- HfCuGa in P63/mmc: r²SCAN K_0 141 GPa